First-principles data

tetragonal SnO, Vac_O-N_O pair, charge +1, C1 symmetry; HSE06 at r2SCAN's lattice; mean distance from N to 2 Sn neighbours (for the defect's N): 2.147 Å
MgO, Na_Mg-N_O pair, charge 0, spin 1, about C2v symmetry, nucleus: O with 6 Mg at 2.09 to 2.13 Å, 2.92 Å from the atom with the most spin, mean of 4 alike; DFT-HSE06; net p spin on the atom (in its PAW sphere): 0.030 electrons
sinoite (Si2N2O), B_Si-B_Si pair, charge -1, spin 1/2, about C1 symmetry, nucleus: N with 1 B at 1.59 Å and 2 Si at 1.71 to 1.73 Å, 2.64 Å from the atom with the most spin; DFT-HSE06; isotropic ¹⁴N hyperfine coupling a: 6.15 MHz; axial ¹⁴N hyperfine coupling b (A∥ = a + 2b): 1.80 MHz; quadrupole coupling eQVzz/h of ¹⁴N: -2.56 MHz; field-gradient asymmetry η: 0.36; net spin on the atom (in its Voronoi cell): 0.032 electrons; net s spin on the atom (in its PAW sphere): 0.003 electrons
amorphous SiO2 with 1.4 free OH per nm², ligand transfer O* + GeF4 → O-GeF3* + F*, which hands F to a top Si atom (originally bonded to 4 O), 1.45 nm² cell; rev-vdW-DF2//r2SCAN+rVV10 (remark: not checked against measurements; a higher saddle may lie on the way; one patch of a glass that a learned potential made; the saddle covers only a later part of the step; the saddle covers only part of the step; the site is in a strained three-membered ring; the surface is metastable, as it has a lower form); reverse barrier: 1.83 eV
amorphous oxide with a metal composition of In:Ga:Zn = 10:1:1, Zn atom (bonded to 4 O; 3.66 Å from the defect) at interstitial H (charge +1; as a hydroxyl; nearest metals In at 2.6 Å, Ga at 2.7 Å, In at 2.7 Å, In at 3.3 Å and In at 3.4 Å); HSE06 on r2SCAN geometries (remark: such values missed their lab check; a learned potential made the glass; includes a lasting rearrangement of the glass); quadrupole coupling C_Q of ⁶⁷Zn: 19.1 MHz
solid Fe(C11H19Si)2 (C11H19Si has SMILES CC(C)(C)[Si](C)(C)[c-]1cccc1), molecular crystal, space group Pbcn, 4 formula units per primitive cell; r2SCAN+rVV10//rev-vdW-DF2 (remark: the same calculation in rev-vdW-DF2 missed its lab check on differences between like compounds); static sublimation energy (no vibrations): 143.2 kJ/mol; sublimation enthalpy at 298 K (estimated as the static energy minus 2RT): 138.3 kJ/mol
transition state for diffusion of N into the Al-terminated γ-TiAl(110) surface, indices of the four-atom cell, 1.5 N atoms/nm², between its most stable site on the surface and that up to 2.15 Å deep; rev-vdW-DF2; vibrational frequency of N in the fixed host (lower of two modes across the path): 493 cm⁻¹; vibrational frequency of N in the fixed host (higher of two modes across the path): 661 cm⁻¹
single Pd_Mo defect on a site 2.3 Å under the stepped (321) surface of Mo; BEEF-vdW on rescaled rev-vdW-DF2 geometries (remark: the same calculation in rev-vdW-DF2 missed its lab check on pure metals); substitution energy (Pd taken from solid Pd, Mo returned to solid Mo): 1.22 eV; segregation energy (from the like site 4.0 Å deep, negative if this site is favored): 0.33 eV
TaN [P-62m], In_N center, rich limits set by the pure elements or spontaneous vacancies, ignoring other compounds; PBEsol on r2SCAN geometries (remark: not checked against measurements; may not be converged with the cell's size); solution energy (Ta-rich, In from bulk In): 9.03 eV; solution energy (N-rich, In from bulk In): 11.71 eV
reaction Rh(Me-amd)(CO)2(g) → Rh(s) + CH3NC(CH3)NCH2(g) + 2 CO(g) + 1/2 H2(g), Me-amd: N,N'-dimethylacetamidinate; rev-vdW-DF2 (remark: this method missed its lab check, putting depositions too far uphill); electronic reaction energy: 2.49 eV; reaction free energy with each gas at 1 bar (200 °C): 0.56 eV; reaction free energy with each gas at 1 bar (300 °C): 0.22 eV; reaction free energy with each gas at 1 bar (400 °C): -0.12 eV
InP, Vac_In-Sn_In pair, charge -2, atom: P with 1 Sn at 2.49 Å and 2 In at 2.56 Å, 2.3 Å from the defect; r2SCAN ΔSCF (remark: such values missed their lab check, which had only other elements; one k-point can split like atoms by about 0.3 eV); core-level P 2p binding-energy shift (relative to the perfect crystal): -0.56 eV; initial-state part of the P 2p shift (relative to the perfect crystal): -0.54 eV; final-state (screening) part of the P 2p shift (relative to the perfect crystal): -0.02 eV
4H-SiC, Cr_C center, 4H polytype, quasi-cubic (k) C site, neutral, 2 unpaired electrons, Cr relaxed off the site, like an interstitial beside a vacancy, 1e20 defects/cm³; PBEsol (partly with r2SCAN force constants) + T-matrix and Boltzmann transport (remark: the same calculation in r2SCAN missed its lab check; leaves out scattering by the defect's spin or reorientation; from a small supercell, whose images affect the defect strongly); lattice thermal conductivity at 300 K (perpendicular to c): 153 W/(m K); lattice thermal conductivity at 300 K (along c): 140 W/(m K)
initially clean Co(0001) after adsorption of 28.5 H atoms per nm², reaction 1/2 H2(g) → H(surface), 0.63 nm² cell; r2SCAN+rVV10 (remark: this method missed its lab check; a lower structure may exist); mean reaction energy (from zero up to this coverage): -0.29 eV; mean reaction energy (from 19.0 per nm² up to this coverage): 0.16 eV
reaction Co(acac)2* → Co(acac)* + acac* on Co/Si-terminated CoSi(100) precovered with 3.8 I per nm², 1.56 nm² cell, acac: acetylacetonate; harmonic transition-state theory on RPBE//rev-vdW-DF2 (remark: a pose with a barely broken bond is lower; an adsorbed state may be short-lived; the surface itself rearranges; the search may have missed a lower arrangement of the layer; a lower path may have been missed; only an estimate, as no saddle converged; may be too fast, as any rise to the separated fragments isn't counted; the reactant is unbound in this method, so this means little); log10 of the forward rate constant in s⁻¹ (200 °C): 6.7; log10 of the forward rate constant in s⁻¹ (300 °C): 7.7; log10 of the forward rate constant in s⁻¹ (400 °C): 8.5
polar-face SiO2/4H-SiC interface with a C adatom dangling bond over a second-layer C, backed by three Si, 0.5 Å into the amorphous SiO2 from interface 1, the Si face, (0001), of 4H-SiC against SiO2, total charge +1, reaction: among the atoms of C-H + H on an anion, a step that breaks C-H and C-H and forms C-C, Si-C and H-H; HSE06 + transition-state theory with a kT/h prefactor (remark: one path at one site in one model; a more direct path may be much lower; more than one step, with one saddle converged; this method missed its lab check); log10 of the zero-point-corrected forward rate per second (at 125 °C): -22.9; log10 of the zero-point-corrected forward rate per second (at 400 °C): -8.1
β-Si3N4(0001) slab terminated by 6.0 OH and 6.0 NH per square nanometer of surface, F atom (bonded to Mo; one of 5 alike) of intact adsorbed MoF6, coverage 0.67 per nm²; PBEsol ΔSCF on r2SCAN+rVV10 geometries (remark: its lab check passed, but had no case like this; the surface is metastable, as it has a lower form; a bond of the surface opens; less sure, as electrons probably drifted into a level that the hole pulls down); core-level F 1s binding energy (from the vacuum level of the adsorbate-free surface, calibrated to one measured line): 690.04 eV
Ru(0001) with 1 ML of H in fcc sites, Hf atom (in C12H33HfN4, which has no bond to the surface; bonded to 4 N) of reacted Hf(NEtMe)4 (turned into C12H33HfN4 (with H from the slab, with no bond to the surface)), coverage 0.63 per nm²; PBEsol ΔSCF on r2SCAN+rVV10 geometries (remark: its lab check passed, but had no case like this; its calibration, in a metal, may not carry over; other products may be lower; a charge-transfer final state, so the main line may lie higher; less sure for a transition metal in a compound); core-level Hf 4f7/2 binding energy (from the Fermi level, calibrated to one measured line): 15.91 eV
atomic carbon (one atom) on a freestanding monolayer h-BN nanosheet with a single N-site vacancy, the relaxed defect's two sides differ, and one is called the upper; HSE06-D3(BJ) on r2SCAN+rVV10 geometries (remark: barely checked against measurements); energy relative to an adatom on the pristine sheet (at its deepest site): -10.47 eV
GaN, H_i-P_N pair, net spin 1 μB at charge 0 and 0 μB at charge -1, in a metastable form at charge 0; DFT-HSE06 (remark: one charge is never the lowest (negative U); such energies were too low in their lab check); vertical emission energy if radiative (electron capture at charge 0): 0.52 eV; vertical photoionization energy (electron release from charge -1): 2.10 eV; vertical emission energy if radiative (hole capture at charge -1): 1.11 eV; vertical photoionization energy (hole release from charge 0): 2.69 eV
amorphous oxide with a metal composition of In:Ga:Zn = 2:1:2, metal with the most spin at an O vacancy holding one H (charge 0; with one electron trapped on metals); HSE06 on r2SCAN geometries (remark: not checked against measurements; a learned potential made the glass; this method's Ga and In couplings were 30 to 70% too small in two measured radicals; the isotropic part lacks core polarization; such forms are almost never the stable ones; most sites may ionize in a larger cell); isotropic ⁶⁹Ga hyperfine coupling (mean over 4 sites where that is Ga): 2731 MHz; isotropic ⁶⁹Ga hyperfine coupling (lowest of 4 sites where that is Ga): 1545 MHz; isotropic ⁶⁹Ga hyperfine coupling (highest of 4 sites where that is Ga): 3689 MHz; scatter (1σ) of the isotropic ⁶⁹Ga hyperfine coupling (over 4 sites where that is Ga): 910 MHz
H2F3⁻-induced splitting of Si(CH3)2(NH2)-NHSiH3 (SiCN model cluster) at its Si–N bond under aqueous conditions, 3 further explicit waters, etchant at 1 mol/L, associative path; ωB97M-V/SMD//B3LYP-D4 (remark: this method missed its lab check); Gibbs energy of the third intermediate relative to the separated reactants (adduct, 25 °C): -21.1 kJ/mol; Gibbs energy of the product complex relative to the separated reactants (25 °C): -65.4 kJ/mol
HfSiO4 [I41/amd], Sb on Hf's site, net spin 0 μB at charge -3 and 1 μB at charge -4; HISS (remark: one charge is never the lowest (negative U); this method missed its lab check); transition level above valence band (-3/-4): 7.43 eV; transition level below conduction band (-3/-4): 0.78 eV
adsorbate-free Pd (111) facet, C atom (bonded to 3 H and N; one of 6 alike) of intact adsorbed HfCp(NMe2)3, coverage 0.95 per nm²; RPBE ΔSCF on r2SCAN+rVV10 geometries (remark: not checked against measurements); core-level C 1s binding-energy shift (relative to C bonded to 3 H and N in gaseous HfCp(NMe2)3, after adding the adsorbate-free surface's work function): -0.29 eV
m-ZrO2, Ti_Zr-Ga_Zr pair, charge 0, spin 1/2, about C1 symmetry, nucleus: Ga with 4 O at 1.90 to 1.99 Å, part of the defect, 2.61 Å from the atom with the most spin; DFT-HSE06 (remark: a lower, rearranged state exists; the isotropic part lacks core polarization); isotropic ⁶⁹Ga hyperfine coupling a: -41.0 MHz; axial ⁶⁹Ga hyperfine coupling b (A∥ = a + 2b): 0.54 MHz
adsorbed SiH3CH3 on Si-terminated TaSi2(10-12) carrying 6.5 pre-adsorbed I per nm², 1.53 nm² cell; optB88-vdW//rev-vdW-DF2 (remark: the same calculation in rev-vdW-DF2 missed its lab check on clean surfaces; the surface itself rearranges; an adsorbed state may be short-lived); adsorption energy (negative if bound): -0.35 eV
a-InGaO (In:Ga = 2:1), nearest metal to an H on metal at interstitial H (charge -1); HSE06 ΔSCF on r2SCAN geometries (remark: not checked against measurements; a learned potential made the glass; without the cell's charged background, about 0.2 eV higher per unit of positive charge; some sites aren't minima in HSE06; some sites include a lasting rearrangement of the glass; most sites probably have a lower form); core-level Ga 2p binding-energy shift (relative to its element's mean in the defect-free film, mean over 11 sites where that is Ga): -0.36 eV; core-level Ga 2p binding-energy shift (relative to its element's mean in the defect-free film, lowest of 11 sites where that is Ga): -0.69 eV; core-level Ga 2p binding-energy shift (relative to its element's mean in the defect-free film, highest of 11 sites where that is Ga): -0.04 eV; core-level Ga 2p binding-energy shift (relative to its element's mean in the defect-free film, mean over the 5 sites where it's bonded to 3 O and 1 H): -0.36 eV; core-level Ga 2p binding-energy shift (relative to its element's mean in the defect-free film, mean over the 5 sites where it's bonded to 4 O and 1 H): -0.32 eV
Si-O bond breaking by HF2⁻ in the water-solvated Si(CH3)(OH)2-OSi(OH)3 cluster model of a low-permittivity organosilicate, 3 further explicit waters, etchant at 1 mol/L, associative path; ωB97M-V/C-PCM//B3LYP-D4 (remark: this method missed its lab check); log10 of the Eyring rate per bond in s⁻¹ (25 °C, 1 mol/L of etchant): 3.7
HfZrO4 [Pc], Vac_O-Sc_Hf pair, on the O site with 2 Hf + 1 Zr neighbours at a mean 2.11 Å, net spin 0 μB at charge +1 and 1 μB at charge 0; HISS (remark: such barriers missed their lab check, and real ones can be far lower); classical capture barrier from the configuration-coordinate curves (electron capture at charge +1): 0.09 eV; Marcus capture barrier (electron capture at charge +1): 0.07 eV
monoclinic As2Se3 [P21/c], interstitial Pt; DFT-HSE06 (remark: a lower state may be missing; this method missed its lab check); highest stable charge: 2 e; lowest stable charge: -2 e
single adatom of Ti on a one-layer-thick MoSe2 sheet, unreacted with the surface; rev-vdW-DF2 (remark: the same calculation in r2SCAN+rVV10 missed its lab check); binding energy against the free atom (positive if bound): 2.19 eV
aqueous Zn–Te cleavage intermediate of Zn(OH)(H2O)2-TeH (cluster model for ZnTe) with HCl as the attacking reagent, 3 further explicit waters, etchant at 1 mol/L, its parts already together, a path on which the metal first binds the new group; at this point: with the bond whole and a new group other than water on the metal; B3LYP-D4/C-PCM; Zn-Te distance (bond to the leaving group): 2.597 Å; Zn-Cl distance (new bond): 2.300 Å; angle between the new bond and the bond to the leaving group: 127 degrees
short-circuited IrO2(100)/Hf0.5Zr0.5O2(001)/IrO2(100) capacitor with a polar Pca2_1 film and O-terminated electrodes, 8 cation planes thick, ordered alloy, rutile IrO2 strained to fit the film, abrupt single-domain model, polarization counted from cubic fluorite, with 1/2 O removed for each outermost cation at its top interface, polarized away from the top interface; r2SCAN+rVV10 (remark: the same calculation in HSE06 missed its lab check); electron barrier (interface that the polarization points away from): 2.41 eV; electron barrier (interface that the polarization points toward): 1.45 eV; hole barrier (interface that the polarization points away from): 2.18 eV; hole barrier (interface that the polarization points toward): 3.14 eV